r²SCAN with HSE06 band edges gives interstitial H ($\mathrm{H_{i}}$) in tetragonal ordered In$_{0.5}$Ga$_{0.5}$N [I$\bar{4}$2d, #122] (in the growth that favours it most) a ΔE$_{f}$(q = +1) with the Fermi energy at the VBM of -0.13 eV and a ΔE$_{f}$(q = 0) with the Fermi energy at the VBM of 1.35 eV.

r2SCAN predicts that a dilute Al solute in Nb3B3C [Cmcm] (remark: it replaces Nb) has an enthalpy of dissolution per solute atom at saturation of 1.32 eV and a volume difference relative to the pure host of -1.9 Å³ per solute atom.

r²SCAN+rVV10 with HSE06 band edges gives a N substitutional on S ($\mathrm{N_{S}}$) in hexagonal cadmium monosulfide a zero-phonon line (ZPL) for electron capture at q = 0 of 1.59 eV, a reorganization energy for electron capture by the q = 0 defect of 0.19 eV, a PL band maximum ħω_max for radiative capture of a CBM electron in charge state 0 of 1.40 eV and an emission linewidth at room temperature for electron capture by the 0 charge state of 0.23 eV.

r²SCAN+rVV10 gives the rhombohedral Eu$_{3}$As$_{2}$S$_{8}$ (0001) surface [R$\bar{3}$c, #167] (As-terminated, with 3 S beneath, from the bulk band edges) an ionization potential (IP) of 5.43 eV.